First-principles data

Within B3LYP-D4/C-PCM with 12 explicit outer waters, the aqueous [Sc(HSO₄)(H₂O)₆]²⁺ ion (capped octahedral, singlet, ligand bound by 1 sulfuryl O, protonated at sulfuryl O; ligand, in any protonation state: sulfate) is found to have an average Sc–O bond length to the ligand's sulfuryl O atoms of 2.133 Å, a d_avg(Sc–OH₂) of 2.201 Å, a number of H-bonds donated to outer-shell waters of 11 and a number of hydrogen bonds accepted from outer-sphere water molecules of 3.